Computed values

Crystal, Case, Theory, Remark, Formation energy at the electrode's Fermi level (against double hcp La and hcp Hf) [eV]
La_Hf in the TiN(111)/m-HfO2(001)/TiN(111) stack, "interface 2, m-HfO2 side, 7.7 Å from the electrode's surface plane, site bonded to 7 O, 6.3×10¹³ /cm²", r2SCAN meta-GGA, one site in one model; not checked against measurements, 0.56